{"formula": "reaction Rh(CH2CHCHCH2)Cp(g) + 18 HCOOH(g) → Rh(s) + 27 CO(g) + 29/2 H2(g) + 9 H2O(g)", "xc": "ωB97M(2) with measured sublimation enthalpies", "remark": "the same calculation in ωB97M-V missed its lab check", "298 K reaction enthalpy [eV]": 15.25}
{"formula": "reaction Ru(acac)3(g) + 3 CH3OH(g) → Ru(s) + 15/2 CH3CHO(g) + 3/2 CH2CO(g)", "case": "acac: acetylacetonate", "xc": "ωB97M-V with measured sublimation enthalpies", "remark": "this method missed its lab check", "298 K reaction enthalpy [eV]": 3.31}
{"formula": "reaction Mo(N(CH3)2)4(g) + 8 H2O(g) → Mo(s) + 8 CO(g) + 20 H2(g) + 2 N2(g)", "xc": "ωB97M(2) with measured sublimation enthalpies", "remark": "the same calculation in ωB97M-V missed its lab check", "298 K reaction enthalpy [eV]": 10.01}
{"formula": "reaction Ir(MeCp)(chd)(g) + 15/2 H2(g) → Ir(s) + C6H6(g) + 6 CH4(g)", "case": "chd: 1,3-cyclohexadiene", "xc": "ωB97M(2) with measured sublimation enthalpies", "remark": "the same calculation in ωB97M-V missed its lab check", "298 K reaction enthalpy [eV]": -5.52}
{"formula": "the reaction CoCp(CO)2(g) + 2 SiH4(g) → CoSi2(s) + CpH(g) + 2 CO(g) + 7/2 H2(g)", "xc": "ωB97M(2) with measured sublimation enthalpies and rev-vdW-DF2's formation energy of the solid", "remark": "the same calculation in ωB97M-V missed its lab check", "298 K reaction enthalpy [eV]": 1.19}